{"formula": "Mg2Zn4Se5Te", "sg": "Cm, monoclinic", "xc": "DFT-r2SCAN", "ΔHf [eV/atom]": -0.97}
{"formula": "InGa2N2As", "sg": "Imm2, orthorhombic", "xc": "vdW-DF-cx", "ΔHf [eV/atom]": -0.21}
{"formula": "MnNi4Si2Ge4", "sg": "I-42m, tetragonal", "xc": "MACE-MPA-0 (machine-learned potential)", "ΔHf [eV/atom]": -0.18}
{"formula": "CuAg3Hg2Si2Se4Te4", "sg": "C2, monoclinic", "xc": "MACE-MPA-0+D3(BJ) (machine-learned potential)", "ΔHf [eV/atom]": -0.13}